{"formula": "monoclinic HfMoZrTi2N5", "sg": "Cm", "xc": "PBEsol", "remark": "doubtful: the cell and its end members may not have kept one structure", "ΔE_mix vs. C2/m Hf2ZrTi2N5 and C2/m Mo2ZrTi2N5 [meV atom⁻¹]": -3.520}